* CH3CH2I* → CH2CH2I* + H* on Ru(0001) precovered with 5.9 CH3/nm², simulation cell of 1.02 nm² in the surface plane: RPBE//rev-vdW-DF2 (remark: an adsorbed state may be short-lived; the saddle is mainly another motion than the bond's breaking; further bonds break past the saddle; the top lies below the separated reactants or products) reverse activation barrier from the separately adsorbed products -0.55 eV
* the reaction SiHCl3* → SiCl3* + H* on Si-terminated tetragonal MoSi2(112) precovered with 12.1 O per nm², 1.24 nm² cell: r2SCAN+rVV10//rev-vdW-DF2 (remark: the same calculation in rev-vdW-DF2 missed its lab check on clean surfaces' barriers; the surface itself rearranges; the layer rearranges into a lower form than its reference; the layer has a lower arrangement that the search missed; may include a further rebuilding of the surface; only an estimate, as no saddle converged) reverse activation barrier from the separately adsorbed products 1.45 eV
* the reaction N2H4* → NH2NH* + H* on Mo(110) precovered with 7.1 NH per nm², 1.12 nm² cell: rev-vdW-DF2 (remark: this method missed its lab check on clean surfaces' barriers; the layer rearranges into a lower form than its reference; the layer has a lower arrangement that the search missed; the layer rearranges into a higher form than its reference, and a lower one may exist; the search may have missed a lower arrangement of the layer) reverse activation barrier from the separately adsorbed products 1.77 eV
* the reaction Co(CO)(NO)* → Co(NO)* + CO* on Co/Si-terminated CoSi(100) precovered with 15.4 Si per nm², 1.17 nm² cell: optB88-vdW//rev-vdW-DF2 (remark: the same calculation in rev-vdW-DF2 missed its lab check on clean surfaces' barriers; the surface itself rearranges) reverse activation barrier from the separately adsorbed products 1.15 eV